First-principles data

Na2SbAsSe4 [P1] / r2SCAN+rVV10 / formation energy: -0.69 eV per atom
silver copper iodide AgCuI₂ [I4̄2d] / r2SCAN+D4 / density-of-states mass of the electrons: 0.19 mₑ / electrons' least distance to the next band, among the states near their edge: 1.56 eV / electron mass in the lightest direction: 0.20 mₑ / electron mass in the heaviest direction: 0.20 mₑ / electrons' distance to the next band at their edge: 1.65 eV / density-of-states mass of the holes: 1.85 mₑ
LaAsO4 [I41/a] / r²SCAN / electron effective mass: 1.34 electron masses
Cs2PbSe2 [Pm] / GGA-PBE / volume: 45.8 Å³ per atom